Q: What does DFT (r2SCAN) give for BeGa2SiN4 (space group I-4)?
A: The formation energy is -1.0 eV per atom.